* iron cluster containing 6 atoms, supported on platinum(111), no reaction with the surface: r²SCAN+rVV10 (remark: this method missed its lab check; includes a change of the slab's own moment) energy of the non-flat (heaped or upright) geometry referenced to the flat-lying geometry 0.91 eV
* cadmium telluride, Pt_i: r²SCAN+rVV10 with HSE06 band edges (remark: a lower state may be missing; a further charge may be stable) highest stable charge q 1 e, lower limit of the stable charge states 0.00 e
* cleavage of CH3CCH* into CH2CCH* and H* on the Al/Cu-terminated (101) surface of θ-phase CuAl2: RPBE//rev-vdW-DF2 forward barrier E_a,fwd, referenced to the adsorbed reactant 1.71 eV, transition-state energy referenced to the vapour-phase reactant 0.49 eV
* amorphous multicomponent oxide with In, Ga and Zn cations in a mole ratio of 2:1:3, Zn atom (bonded to 5 O; 3.39 Å from the defect) at an O vacancy holding one H (charge +1; as H on metal; the missing O was bonded to 1 In and 2 Zn; nearest metals Zn at 1.8 Å, In at 2.0 Å, Zn at 2.6 Å, Zn at 3.4 Å and Zn at 3.4 Å): r2SCAN (remark: not checked against measurements; a learned potential made the glass; without the cell's charged background, about 0.2 eV higher per unit of positive charge; with the core hole its sign may differ) initial-state Zn 1s core-level binding energy shift relative to the Zn average in the defect-free film -0.19 eV, initial-state contribution to the Zn 1s binding energy shift, referenced to the same atom with no defect present 0.05 eV